{"compound": "GaBAsSb", "space_group": "Pmm2", "system": "+3% strain along [100], no Poisson relaxation", "method": "GGA-PBE", "strain energy [meV atom⁻¹]": 7.372, "uniaxial stress σ (positive in tension) [GPa]": 3.655}